Computed values

amorphous ternary oxide containing gallium and zinc in a mole ratio of 5 to 1, O atom (bonded to 2 Ga and 1 Zn at 1.81 to 2.02 Å), defect-free, melt-quenched sample 4; HSE06 on r²SCAN geometries (remark: such values missed their lab check; a learned potential made the glass); quadrupole coupling C_Q of ¹⁷O 5.45 MHz
Ru [P63/mmc, No. 194], cleavage along a (0001) plane doped with Sn at Ru sites, 1 Sn per 4 primitive in-plane unit cells (planar density 3.95 × 10¹⁴ cm⁻²), electrically neutral cell, fracture plane between layers initially 2.13 Å apart; PBEsol on rescaled r²SCAN geometries (remark: not checked against measurements; may be of another magnetic state); relaxed work of separation (both faces together) 4.63 J/m²